Calculated properties

| Crystal | System | Functional | Remark | Result |
|---|---|---|---|---|
| S-doped W(100) (one substitutional S in the topmost layer) | structural relaxation displaces sulfur from the site | r²SCAN+rVV10 on rescaled rev-vdW-DF2 geometries | the same calculation in rev-vdW-DF2 missed its lab check on pure metals; metastable, as the impurity lies over 1 eV lower away from the site | substitution energy (S taken from gaseous H2S minus H2, W returned to solid W) -1.97 eV; segregation energy (from the like site 4.6 Å deep, negative if this site is favored) -5.19 eV |
| single N_Ru defect in the first atomic layer of Al/Ru-terminated RuAl(110) | structural relaxation displaces nitrogen from the site | r²SCAN+rVV10 on rescaled rev-vdW-DF2 geometries | the same calculation in rev-vdW-DF2 missed its lab check on pure metals; the slab may have a lower magnetic state | substitution energy (N taken from gaseous NH3 minus 3/2 H2, Ru returned to solid Ru) 1.19 eV; segregation energy (from the like site 4.2 Å deep, negative if this site is favored) -1.75 eV |
| B_Rh in Rh(110) (site depth 1.2 Å) | structural relaxation displaces boron from the site | r²SCAN+rVV10 on rescaled rev-vdW-DF2 geometries | the same calculation in rev-vdW-DF2 missed its lab check on pure metals | substitution energy (B taken from gaseous BH3 minus 3/2 H2, Rh returned to solid Rh) -1.09 eV; segregation energy (from the like site 5.2 Å deep, negative if this site is favored) -1.01 eV |
| Pt_Mo in Mo(110) (site depth 2.1 Å) | - | rev-vdW-DF2 | this method missed its lab check on pure metals | substitution energy (Pt taken from solid Pt, Mo returned to solid Mo) 0.36 eV; segregation energy (from the like site 4.4 Å deep, negative if this site is favored) 0.02 eV |
| Br in place of one Si atom 4.5 Å below the Mo/Si-terminated tetragonal MoSi2(110) surface | - | rev-vdW-DF2 | this method missed its lab check on pure metals | substitution energy (Br taken from gaseous HBr minus ½ H2, Si returned to solid Si) 3.83 eV |
| single Ge-for-Cu substitution 3.5 Å under the terminating Al plane of θ-CuAl2(001) | - | RPBE on rescaled rev-vdW-DF2 geometries | the same calculation in rev-vdW-DF2 missed its lab check on pure metals | substitution energy (Ge taken from solid Ge, Cu returned to solid Cu) 1.23 eV |
| one ruthenium atom incorporated on the tantalum sublattice of Al3Ta at 1.3 Å below the aluminum-terminated (110) face | - | rev-vdW-DF2 | this method missed its lab check on pure metals | substitution energy (Ru taken from solid Ru, Ta returned to solid Ta) 0.09 eV; segregation energy (from the like site 4.0 Å deep, negative if this site is favored) 0.07 eV |
| one chlorine atom incorporated on the scandium sublattice of Al3Sc at 0.2 Å below the Al/Sc-terminated (111) face | structural relaxation displaces chlorine from the site | BEEF-vdW on rescaled rev-vdW-DF2 geometries | the same calculation in rev-vdW-DF2 missed its lab check on pure metals | substitution energy (Cl taken from gaseous HCl minus ½ H2, Sc returned to solid Sc) 0.82 eV; segregation energy (from the like site 4.9 Å deep, negative if this site is favored) -3.62 eV |
| one Br atom filling a single Al vacancy 4.2 Å beneath the Al/Ni-terminated (110) facet of NiAl | - | BEEF-vdW on rescaled rev-vdW-DF2 geometries | the same calculation in rev-vdW-DF2 missed its lab check on pure metals | substitution energy (Br taken from gaseous HBr minus ½ H2, Al returned to solid Al) 4.53 eV |
| arsenic incorporated at one Si lattice site 1.9 Å beneath the NbSi2(10-12) surface (Si-terminated) | - | r²SCAN+rVV10 on rescaled rev-vdW-DF2 geometries | the same calculation in rev-vdW-DF2 missed its lab check on pure metals | substitution energy (As taken from gaseous AsH3 minus 3/2 H2, Si returned to solid Si) -0.49 eV; segregation energy (from the like site 4.1 Å deep, negative if this site is favored) -0.09 eV |
| one zinc atom incorporated on the cobalt sublattice of CoAl at 0.2 Å below the Al/Co-terminated (110) face | - | RPBE on rescaled rev-vdW-DF2 geometries | the same calculation in rev-vdW-DF2 missed its lab check on pure metals | substitution energy (Zn taken from solid Zn, Co returned to ferromagnetic solid Co) -0.09 eV; segregation energy (from the like site 4.1 Å deep, negative if this site is favored) -1.74 eV |
| one tin atom incorporated on the silicon sublattice of CoSi at 3.0 Å below the Co/Si-terminated (100) face | - | RPBE on rescaled rev-vdW-DF2 geometries | the same calculation in rev-vdW-DF2 missed its lab check on pure metals; the clean slab may be magnetic | substitution energy (Sn taken from solid α-Sn, Si returned to solid Si) 2.42 eV |
| B in place of one Si atom 2.6 Å below the Si-terminated MnP-type RhSi(011) surface | axes b < a < c | r²SCAN+rVV10 on rescaled rev-vdW-DF2 geometries | the same calculation in rev-vdW-DF2 missed its lab check on pure metals | substitution energy (B taken from gaseous BH3 minus 3/2 H2, Si returned to solid Si) 0.88 eV; segregation energy (from the like site 4.2 Å deep, negative if this site is favored) -0.06 eV |
| S in place of one Al atom 1.1 Å below the Al-terminated Al3Ti(110) surface | - | BEEF-vdW on rescaled rev-vdW-DF2 geometries | the same calculation in rev-vdW-DF2 missed its lab check on pure metals | substitution energy (S taken from gaseous H2S minus H2, Al returned to solid Al) -0.17 eV; segregation energy (from the like site 4.0 Å deep, negative if this site is favored) 0.04 eV |
| indium incorporated at one Si lattice site 4.5 Å beneath the CoSi2(111) surface (Si-terminated) | - | BEEF-vdW on rescaled rev-vdW-DF2 geometries | the same calculation in rev-vdW-DF2 missed its lab check on pure metals; the thin clean slab is slightly more stable with its upper planes slid | substitution energy (In taken from gaseous InH3 minus 3/2 H2, Si returned to solid Si) 0.06 eV; segregation energy (from the like site 6.1 Å deep, negative if this site is favored) -0.01 eV |
| N in place of one Co atom in the top plane of the ferromagnetic Co(0001) surface | N relaxes off the site | BEEF-vdW on rescaled rev-vdW-DF2 geometries | the same calculation in rev-vdW-DF2 missed its lab check on pure metals; metastable, as the impurity lies lower away from the site | substitution energy (N taken from gaseous NH3 minus 3/2 H2, Co returned to ferromagnetic solid Co) 2.13 eV; segregation energy (from the like site 4.0 Å deep, negative if this site is favored) -0.88 eV |
| I_Cu in Cu(100) (site depth 3.6 Å) | - | rev-vdW-DF2 | this method missed its lab check on pure metals | substitution energy (I taken from gaseous HI minus ½ H2, Cu returned to solid Cu) 2.31 eV; segregation energy (from the like site 5.4 Å deep, negative if this site is favored) 0.09 eV |
| Ru_Pd in Pd(100) (site depth 3.9 Å) | - | r²SCAN+rVV10 on rescaled rev-vdW-DF2 geometries | the same calculation in rev-vdW-DF2 missed its lab check on pure metals | substitution energy (Ru taken from solid Ru, Pd returned to solid Pd) 0.48 eV |
| F in place of one Ni atom 2.0 Å below the ferromagnetic Ni(111) surface | - | r²SCAN+rVV10 on rescaled rev-vdW-DF2 geometries | the same calculation in rev-vdW-DF2 missed its lab check on pure metals | substitution energy (F taken from gaseous HF minus ½ H2, Ni returned to ferromagnetic solid Ni) 2.74 eV; segregation energy (from the like site 4.0 Å deep, negative if this site is favored) -0.32 eV |
| Mo in place of one Si atom in the top plane of the Si-terminated tetragonal WSi2(112) surface | - | r²SCAN+rVV10 on rescaled rev-vdW-DF2 geometries | the same calculation in rev-vdW-DF2 missed its lab check on pure metals | substitution energy (Mo taken from solid Mo, Si returned to solid Si) 1.98 eV; segregation energy (from the like site 4.4 Å deep, negative if this site is favored) -0.28 eV |
| As in place of one Ni atom in the top plane of the Ni-terminated δ-Ni2Si(100) surface | axes b < a < c | RPBE on rescaled rev-vdW-DF2 geometries | the same calculation in rev-vdW-DF2 missed its lab check on pure metals; the clean slab may be magnetic; metastable, as the impurity lies lower away from the site | substitution energy (As taken from gaseous AsH3 minus 3/2 H2, Ni returned to ferromagnetic solid Ni) -0.58 eV |
| I_Nb in Nb(110) (site depth 2.2 Å) | - | RPBE on rescaled rev-vdW-DF2 geometries | the same calculation in rev-vdW-DF2 missed its lab check on pure metals | substitution energy (I taken from gaseous HI minus ½ H2, Nb returned to solid Nb) 2.26 eV; segregation energy (from the like site 4.6 Å deep, negative if this site is favored) 0.61 eV |
| Si in place of one Ru atom 0.2 Å below the Ru/Si-terminated CsCl-type RuSi(110) surface | - | rev-vdW-DF2 | this method missed its lab check on pure metals | substitution energy (Si taken from solid Si, Ru returned to solid Ru) 1.65 eV; segregation energy (from the like site 4.2 Å deep, negative if this site is favored) -1.73 eV |
| Zn in place of one Si atom 4.5 Å below the Si-terminated IrSi(011) surface | axes b < a < c | BEEF-vdW on rescaled rev-vdW-DF2 geometries | the same calculation in rev-vdW-DF2 missed its lab check on pure metals | substitution energy (Zn taken from solid Zn, Si returned to solid Si) 1.68 eV |
| one As atom filling a single Al vacancy 2.2 Å beneath the Al/Rh-terminated (110) facet of RhAl | - | BEEF-vdW on rescaled rev-vdW-DF2 geometries | the same calculation in rev-vdW-DF2 missed its lab check on pure metals | substitution energy (As taken from gaseous AsH3 minus 3/2 H2, Al returned to solid Al) 1.40 eV; segregation energy (from the like site 4.3 Å deep, negative if this site is favored) -0.52 eV |
| Sb_Ta in Ta(110) (site depth 4.6 Å) | - | r²SCAN+rVV10 on rescaled rev-vdW-DF2 geometries | the same calculation in rev-vdW-DF2 missed its lab check on pure metals | substitution energy (Sb taken from gaseous SbH3 minus 3/2 H2, Ta returned to solid Ta) -1.85 eV |
| Ga_Ir in Ir(111) (site depth 2.2 Å) | - | r²SCAN+rVV10 on rescaled rev-vdW-DF2 geometries | the same calculation in rev-vdW-DF2 missed its lab check on pure metals | substitution energy (Ga taken from gaseous GaH3 minus 3/2 H2, Ir returned to solid Ir) -2.32 eV; segregation energy (from the like site 4.4 Å deep, negative if this site is favored) -0.48 eV |
| In_Al in Al(111) (site depth 4.7 Å) | - | RPBE on rescaled rev-vdW-DF2 geometries | the same calculation in rev-vdW-DF2 missed its lab check on pure metals | substitution energy (In taken from gaseous InH3 minus 3/2 H2, Al returned to solid Al) -0.92 eV |
| one nitrogen atom incorporated on the titanium sublattice of Ti5Si3 at 3.8 Å below the Si/Ti-terminated (0001) face | structural relaxation displaces nitrogen from the site | BEEF-vdW on rescaled rev-vdW-DF2 geometries | the same calculation in rev-vdW-DF2 missed its lab check on pure metals | substitution energy (N taken from gaseous NH3 minus 3/2 H2, Ti returned to solid Ti) 3.58 eV |
| one phosphorus atom incorporated on the zirconium sublattice of ZrSi2 at 4.3 Å below the silicon-terminated (021) face | axes c < a < b, P relaxes off the site | RPBE on rescaled rev-vdW-DF2 geometries | the same calculation in rev-vdW-DF2 missed its lab check on pure metals | substitution energy (P taken from gaseous PH3 minus 3/2 H2, Zr returned to solid Zr) 4.27 eV |
| one sulfur atom replacing a host atom in the outermost atomic plane of the stepped (10-15) face of ruthenium | - | rev-vdW-DF2 | this method missed its lab check on pure metals | substitution energy (S taken from gaseous H2S minus H2, Ru returned to solid Ru) -2.16 eV; segregation energy (from the like site 3.9 Å deep, negative if this site is favored) -3.89 eV |
| Al_Si in C54-TiSi2(131) (Si/Ti termination, site depth 2.8 Å) | crystal axes a, b, c in order of increasing length | rev-vdW-DF2 | this method missed its lab check on pure metals | substitution energy (Al taken from solid Al, Si returned to solid Si) 0.41 eV; segregation energy (from the like site 4.6 Å deep, negative if this site is favored) 0.00 eV |